formula, symmetry, functional, Sr–neighbour distance averaged over the 3 closest atoms [Å]
BaSr3Cu4O6, P1, HSE06, 2.428